crystal & case & functional & remark & result \\
\hline
the Σ83 (119)[1-10] symmetric tilt grain boundary in fcc Al & - & DFT (PBEsol) & not checked against measurements & work of separation into two free surfaces 1.79 J/m^2 \\
the Σ59 (553)[1-10] symmetric tilt grain boundary in fcc Au & - & DFT (PBEsol) & not checked against measurements & work of separation into two free surfaces 1.67 J/m^2 \\
Σ = 17 symmetrical [001] tilt boundary on the (410) plane in f.c.c. iridium & - & DFT (PBEsol) & not checked against measurements & work of separation into two free surfaces 4.80 J/m^2 \\
bcc Mo(110) / 3.5 O atoms per nm² / bcc W(110) junction & listed from the bottom up, strained by up to 0.3%, close-packed rows parallel & r2SCAN meta-GGA & this method missed its lab check; an idealized interface & work of separation at the weakest cut 4.66 J/m^2 \\
the (114)[1-10] symmetric tilt grain boundary in C11b MoSi2 & - & RPBE & not checked against measurements & work of separation into two free surfaces 3.02 J/m^2 \\
Σ55 (9-52)[11-2] symmetric tilt grain boundary in bcc Ta & - & DFT (PBEsol) & not checked against measurements; may depend on the cell's size & work of separation into two free surfaces 4.35 J/m^2 \\
β-Sn STGB with boundary plane (102) and tilt axis [010] & - & RPBE & not checked against measurements; a lower structure may exist; may depend on the cell's size & work of separation into two free surfaces 0.39 J/m^2 \\
the Σ25 (534)[11-2] symmetric tilt grain boundary in bcc Fe & - & RPBE & not checked against measurements & work of separation into two free surfaces 3.47 J/m^2 \\
Σ33(225)[1$\bar{1}$0] symmetric tilt GB in fcc Rh & - & DFT (PBEsol) & not checked against measurements; a lower structure may exist; the work of separation may be too high; may not be converged & work of separation into two free surfaces 4.65 J/m^2 \\
Σ13 (320)[001] symmetric tilt grain boundary in diamond-cubic C & - & r2SCAN meta-GGA & not checked against measurements & work of separation into two free surfaces 7.92 J/m^2 \\
Σ3 (112)[1-10] symmetric tilt grain boundary in diamond-cubic Ge & - & HSE06 hybrid DFT & not checked against measurements & work of separation into two free surfaces 1.98 J/m^2 \\
the fcc Cu(111) / 3 Si atoms per nm² / fcc Cu(111) junction & listed from the bottom up, close-packed rows parallel, the two leads twinned & RPBE & the same calculation in r2SCAN missed its lab check; an idealized interface & work of separation at the weakest cut 2.08 J/m^2 \\